Q: What does r2SCAN+rVV10 give for the reaction AsH* → As* + H* (decomposition of an adsorbed fragment; the group's H moves to a surface Si atom that is two bonds from its site) bridging the two atoms of one dimer (Si and Si) on otherwise clean Si0.5Ge0.5(001)-2×1, strained to the lattice of Si (−2.0%) (2.36 nm² cell) (remark: one random arrangement of the alloy)?
A: The d(H–Si) at the TS (bond formed) is 1.68 Å, the R(As-H) in the transition-state geometry, bond broken is 2.08 Å and the νi(TS), lower bound is 637 cm^-1.